Calculated properties

Co (P6₃/mmc), C at a vacancy trap site, ferromagnetic state, vacancies in thermal equilibrium, CH₄ and H₂ partial pressures both 1 bar, provided no compound forms | r2SCAN on rescaled RPBE geometries (remark: not checked against measurements; this functional tends to overestimate metals' moments) | base-10 logarithm of the solid solubility of carbon at 100 °C in atoms per matrix atom -42.6 | base-10 logarithm of the solid solubility of carbon at 400 °C in atoms per matrix atom -20.9 | base-10 logarithm of the solid solubility of carbon at 800 °C in atoms per matrix atom -10.6